Simulation summary

α-cristobalite SiO2(101) with 4.9 single silanols per nm², surface O atom (bonded to H and Si, and to Hf of the adsorbate; level with the adsorbate-free surface's top heavy atom) beside the adsorbed product of the step Hf-O-H* + Ti(OMe)4 → Hf-O-Ti(OMe)3* + MeOH (earlier: HfCl4 binds at O-H and loses Cl as HCl, then H2O replaces the grafted group's Cl with OH, releasing HCl (three times)), coverage 0.61 per nm²; r2SCAN+rVV10 (remark: the product may have lower forms); oxygen–hydrogen bond length: 0.97 Å; oxygen–silicon bond length: 1.67 Å; O–Hf bond length to the adsorbate: 2.42 Å